Simulation summary

r²SCAN+rVV10 gives the noncentrosymmetric orthorhombic Pca2₁ polymorph of ZrO2 (ε_xx = ε_yy = -3% referred to the polar phase's (101) plane, this phase's own lowest-energy orientation) an effective coordination number (ECN) of Zr of 6.7, a mean bond length around Zr of 2.125 Å, an effective coordination number (ECN) of O of 3.4 and a mean bond length around O of 2.123 Å.